DFT results

Sr2FeRuO6 [No. 225] by r2SCAN+U shifted to the HSE06 gap -> direct absorption coefficient at 589 nm 0.00 per μm, theoretical maximum power conversion efficiency of a 0.5 μm thick solar cell from direct absorption 8.3 %
BaYCuS3 [No. 63] by r2SCAN -> elastic shear modulus 30.9 GPa, elastic modulus (E) 78.9 GPa, Poisson's ratio ν 0.27, theoretical density 4.61 g/cm^3, bulk modulus 58.0 GPa, universal anisotropy index A^U 1.4
BaSr3Pd8 [No. 160] by r2SCAN -> average partial charge on barium by Bader partitioning 1.14 e, average partial charge on strontium by Bader partitioning 1.33 e, average partial charge on palladium by Bader partitioning -0.64 e
ZnNiHfO4 [No. 74] by r2SCAN+U -> total magnetic moment per atom 0.00 Bohr magnetons per atom